Simulation summary

r²SCAN predicts that monoclinic ZrGeO4 in P21/c has a formation energy from the elements of -2.72 eV per atom. r2SCAN+rVV10 gives neutral Cu in an interstitial position in hexagonal La3CoGaS7 in P63 (supercell size: 24 atoms) a M_tot per cell of 5 μ_B and a largest on-site spin moment of 2.276 μ_B.